| compound | system | method | Bader effective charge of ruthenium in the ground state [e] | Bader charge on Ru in the core-hole state, including the charge of the hole [e] |
|---|---|---|---|---|
| clean (0001) surface of ruthenium | surface Ru atom (bonded to 9 Ru, and to Cl and Mo of the adsorbate; 0.1 Å above the adsorbate-free surface's top heavy atom; one of 2 alike) beside intact adsorbed MoCl5, coverage 0.99 × 10¹⁴ cm⁻² | r2SCAN on r2SCAN+rVV10 geometries | 0.05 | -0.23 |